| formula | symmetry | case | theory | remark | result |
|---|---|---|---|---|---|
| SbSe2 | Cmc21 | - | perturbation theory (r2SCAN) | - | high-frequency dielectric constant used as input to AMSET 16.7 |
| NdBrF2 | R-3m | - | r2SCAN+rVV10 | - | modulus of rigidity 22 GPa; elastic modulus 56 GPa |
| NiP4O11 | P21/c | - | r2SCAN+U | - | density 2.86 g/cm3; energy relative to competing phases -7 meV per atom |
| Ho2InTe | Cmcm | - | r2SCAN+rVV10 | - | bulk modulus 69 GPa |
| Ag2SiS3 | P21/c | - | r2SCAN | - | average volume per atom 21.5 Å³/atom |
| YCu2Sn2(113) surface | P4/nmm | - | r2SCAN | - | surface formation energy 0.95 J m-2 |
| Ca3Al2O6 | I4/mmm | temperature: 600 | HSE06 | - | κL along the highest-κL direction (BTE, HSE06, 600 K) 4.59 W/m-K; mean lattice contribution to the thermal conductivity at 600 K with all elements monoisotopic (Boltzmann equation, HSE06) 3.91 W/m-K; four-phonon scattering fraction for heat-carrying phonons at 600 K (BTE, HSE06) 20.0 %; cutoff MFP giving half of the total lattice thermal conductivity at 600 K by the BTE with the HSE06 hybrid functional 1.6 nm; aa component of the lattice thermal conductivity tensor at 600 K (phonon Boltzmann equation, DFT-HSE06) 4.59 W/m-K; κ_lat along the b axis at 600 K from the phonon Boltzmann equation in HSE06 4.59 W/m-K |
| Pd5In3 | Pbam | (041) surface | r2SCAN | - | surface formation energy 1.12 J m-2 |
| BaIn2Te4 | Cccm | - | r2SCAN's bands fitted to HSE06's (with spin-orbit coupling) | - | Eg of the adopted band structure in HSE06 with spin-orbit interaction 1.40 eV |
| GdAuTe2 | C2/m | - | r2SCAN | - | magnetic moment per atom 0.00 μB per atom |
| Tb2OCl3(20-1) surface | C2/m | - | r2SCAN+rVV10 | 4f levels left out | IP 3.94 eV |
| Y3CBi(011) surface | Cmcm | - | r2SCAN | - | work function Φ 2.77 eV |
| Fe8Co2Si | C2/m | - | r2SCAN | - | formation energy per atom -0.14 eV per atom |
| Ca8Mn3N8 | C2/m | - | r2SCAN | - | width of the photon-energy range with indefinite permittivity 0.05 eV; CIE 1976 a,b chroma 3; lightness index L* 57; red–green coordinate a* 1; color coordinate b* -3; solar absorptance of a flat surface 76 % |
| HgCd2S3 | Fdd2 | - | r2SCANh | - | average volume per atom 25.5 Å³/atom |
| Y4Bi3Te | I4/mmm | - | rev-vdW-DF2 | - | density 7.55 g/cm3; energy relative to competing phases -2 meV per atom; electronic DOS g(EF) 0.27 per eV per atom |